Calculated properties

## Ni7LiCu4 (Pmm2)
r2SCAN results
magnetization M: 0.29 μB per atom

## Fe2Pd3Pt2Ni (Amm2), -1.5% uniaxial strain along [010]
PBEsol results
magnetization M: 0.96 μB per atom

## rhombohedral Tl4MnSnF12 (R-3m, no. 166), at 2 GPa
r2SCAN results
magnetization M: 0.17 μB per atom

## LaCoSiP (P4/nmm)
HSE06 results
magnetization M: 0.15 μB per atom

## trigonal CoAuCu3In (P3m1, no. 156)
HSE06 results
magnetization M: 0.32 μB per atom

## cubic CoCu4In (F-43m, no. 216), -0.8% biaxial strain in the (001) plane
mBEEF results
remark: doubtful: the cells may be in different spin or electronic states, so their differences needn't come from the stated change
magnetization M: 0.29 μB per atom

## cubic IrCo2 (Fd-3m, no. 227)
BEEF-vdW results
magnetization M: 1.55 μB per atom

## tetragonal Y2Co5P2 (P4/mmm, no. 123)
r²SCAN+rVV10 results
magnetization M: 0.14 μB per atom

## orthorhombic Pb2FeTaO6 (Pmm2, no. 25)
HSE06 results
remark: not the ground state
magnetization M: 0.50 μB per atom

## tetragonal MnFe2Pt2Ni5 (P4/mmm, no. 123), -1% uniaxial strain along [100]
PBEsol results
magnetization M: 1.15 μB per atom

## rhombohedral V2Fe2Co3 (R3m, no. 160)
r2SCAN results
magnetization M: 1.44 μB per atom

## hexagonal UCuSn (P63/mmc, no. 194), +1% biaxial strain in the (0001) plane
AM05 results
magnetization M: 0.82 μB per atom

## Ba3NiO4 (R-3c), +1% biaxial strain in the (0001) plane, other dimensions held
vdW-DF results
magnetization M: 0.25 μB per atom

## NaMnO2 (P2/c), +0.75% uniaxial strain along [001]
HSE06 results
magnetization M: 0.00 μB per atom

## xenotime ErPO4
r²SCAN+SOC results
magnetization M: 0.49 μB per atom

## monoclinic Cr3Pb3STe5 (Cm, no. 8)
r2SCAN results
magnetization M: 1.00 μB per atom